Computed values

PBEsol run on HfZr4Ag in P4/mmm, (110) surface, 6.6 Å film finished: surface energy per unit area = 1.7 J/m²
HSE06 run on CsCrSe2 in R-3m, No. 166, (11-20) surface plane, 5.8 Å film (remark: doubtful: it includes the strain energy of another functional's geometry) finished: surface energy per unit area = 0.4 J/m²
MACE-MPA-0 (machine-learned potential) run on LaPdSn2 in Cmcm, No. 63, (100) surface plane, 11.2 Å film finished: surface energy per unit area = 0.8 J/m²
PBEsol run on Sr2MgPt2Sn3 in Cm, (010) surface, 4.4 Å film finished: surface energy per unit area = 0.9 J/m²